Calculated properties

Within vdW-DF3-opt1, NaHg2GaO4 (I-42m, No. 121) is found to have a volume of 15.2 Å^3/atom.
ordered W0.25Mo0.75Se2 (P-6m2, No. 187) (-3% biaxial strain in the (0001) plane) was studied in HSE06+D3, where its volume equals 19.2 Å^3/atom.
Within r2SCAN+D3(BJ), TiPt2S2Se4 (P-3m1) (-1% biaxial strain in the (0001) plane) is found to have a volume of 20.8 Å^3/atom.
Within MACE-MPA-0 (machine-learned potential), Ga6C3N2 (R-3m, No. 166) is found to have a volume of 12.1 Å^3/atom.
Within revTPSS, MgPtGa (I4mm, No. 107) is found to have a volume of 15.6 Å^3/atom.
Within GGA-PBEsol, tricobalt nitride (P6322, No. 182) (spins ferromagnetic) is found to have a volume of 9.2 Å^3/atom.
Within r²SCAN, Fe8Ag (I4/mmm, No. 139) (no spin) is found to have a volume of 10.8 Å^3/atom.
Within GGA-PBEsol, EuPtAl2 (Cmcm, No. 63) is found to have a volume of 20.0 Å^3/atom.